r2SCAN50 run on triclinic Hg₄Zn₄SeSTe₆ (P1) (remark: doubtful: it includes the strain energy of another functional's geometry) finished: ΔE_mix vs. Cm Hg₂Zn₂STe₃ and Cm Hg₂Zn₂SeTe₃ = 0.146 meV/atom